Computed values

We ran GGA-PBEsol on GaAl2As2P (space group I-4m2) and found that its E_f is -0.44 eV per atom.
When Cd2Y6Ga3Si (cadmium yttrium gallium silicide) (space group I4mm, no. 107) is calculated with SevenNet-l3i5 (machine-learned potential), the E_f is -0.54 eV per atom.
When IrAuCu2 intermetallic (space group R3m, no. 160) is calculated with GGA-PBEsol, the E_f is 0.15 eV per atom.
We ran r2SCAN+D3(BJ)-ATM+SOC on Li2AcGaSe3S (space group Cm, no. 8) and found that its E_f is -1.59 eV per atom.
We ran HSE on Zr5C2N3 (space group P-6m2, no. 187) and found that its E_f is -0.96 eV per atom.
We ran TM on Ga2O3 (gallium sesquioxide) (space group R3m, no. 160) (remark: doubtful: the cell isn't fully relaxed) and found that its E_f is -1.89 eV per atom. When Ga2O3 (C2/m) is measured, the formation enthalpy is -1100 kJ/mol (298 K).
We ran DFT-LDA on Cd2Hg3Te5 (cadmium mercury telluride) (space group I-4m2, no. 119) (remark: doubtful: it includes the strain energy of another functional's geometry) and found that its E_f is -0.16 eV per atom.
When Pb4Hg2S3Se3 (space group C2/m, no. 12) is calculated with HSE, the E_f is -0.39 eV per atom.
We ran PET-OMat-S (machine-learned potential) on RbPSe3 (space group Immm) and found that its E_f is -0.53 eV per atom.
When Zn4S3Te (space group Cm, no. 8) is calculated with PET-MAD-S 1.6 (machine-learned potential), the E_f is -0.85 eV per atom.
When Rb2SeF4Br2 (space group I4/mmm, no. 139) is calculated with MS2 (remark: doubtful: it includes the strain energy of another functional's geometry), the E_f is -1.85 eV per atom.
We ran MACE-MPA-0 (machine-learned potential) on Mg2SnGeO6 (space group R3, no. 146) and found that its E_f is -2.25 eV per atom.